First-principles data

r2SCAN with HSE06 band edges gives a vanadium-on-Te substitution in K<sub>2</sub>TeO<sub>3</sub> (potassium tellurate(IV)) (space group #147) (at the defect's most favorable μ limit) an energy of defect formation with the Fermi level at the gap centre of 0.91 eV. r2SCAN with HSE06 band edges predicts that the point defect Fe<sub>Ta</sub> in Sr<sub>3</sub>Ta<sub>6</sub>Si<sub>4</sub>O<sub>26</sub> (space group #189) (remark: further charges may be stable) has a classical energy barrier to non-radiative electron capture by the defect in charge state -1 of 0.32 eV.